Crystal; System; Theory; Remark; Result
Si (Fd-3m) with In on 3.12% of the Si sites (1.5×10²¹ cm⁻³); periodic array of neutral dopants, at the undoped r2SCAN lattice, no spin-orbit coupling; r²SCAN; not checked against measurements; E_VBM − E_F of the pure host at equal hole concentration with a homogeneous compensating background charge 0.394 eV
bare Ru(0001); "C atom (in CH3Cl2Si; bonded to 3 H and Si) of reacted SiMeCl3 (split into CH3Cl2Si (on Ru) and Cl (on Ru)), coverage 0.99 per nm²"; RPBE ΔSCF on r2SCAN+rVV10 geometries; "not checked against measurements; other products may be lower"; core-level C 1s binding-energy shift (relative to C bonded to 3 H and Si in gaseous SiMeCl3, after adding the adsorbate-free surface's work function) -1.93 eV
aqueous cleavage of the Ti-N bond of Ti(OOH)(OH)2-NHTi(OH)3 (a cluster model of titanium nitride in peroxide) by H2O2 (keeping its O-O bond); extra explicit waters: 3, etchant: 1 M, path: new group binds to the metal first; B3LYP-D4/C-PCM; "this method missed its lab check; the metal has fewer neighbors than in many solids, so may react far more easily than its film; the metal may hold too few waters; ωB97M-V's barriers on metals are below measured ones; forms with a further bridge, which can be much lower, were left out"; ΔG at 25 °C from the lower to the upper of the two points defining the ωB97M-V barrier 43.6 kJ mol⁻¹
amorphous InGaZnO4; reaction In-O + H2O → In-OH + H-O of one molecule with one In-O bond, at one 2.09 Å bond picked as typical, with the attacked In bonded to 5 O, and the leaving O to 1 Ga, 1 Zn and 1 In at angles of 102° and 137° to the bond; PBE0-D3(BJ) on r2SCAN+rVV10 geometries; a learned potential made the glass; "calculated HOMO–LUMO gap at Γ of the initial molecule-free cell 3.42 eV; calculated reactant-state energy gap of the cell at the Gamma point (molecule alongside) 3.44 eV"